Simulation summary

CuYSi (P6̄m2), (112̄0) surface plane, 16.3 Å thick by DFT-HSE06 => calculated band gap 0.00 eV
AlCuIrRu (P4mm), (110) surface plane, 6.1 Å thick by HISS+SOC => calculated band gap 0.00 eV
2H-AlCuO₂ (P6₃/mmc), (101̄0) surface plane, 7.4 Å thick by DFT-r2SCAN => calculated band gap 1.67 eV
IrMnCaGe₂ (I4̄m2), (100) surface plane, 6.0 Å thick by HISS => calculated band gap 0.00 eV
RbSe₃ (P1̄) by DFT-r2SCAN => calculated band gap 1.13 eV
SnFe₂Zr (Fm3̄m) by mBEEF => calculated band gap 0.77 eV
In₃MgCo (Pm3̄m) by DFT-HSE06 => calculated band gap 0.00 eV
CsI₄ (P2₁/c), (001) surface plane, 20.4 Å thick by DFT-HSE06 => calculated band gap 2.72 eV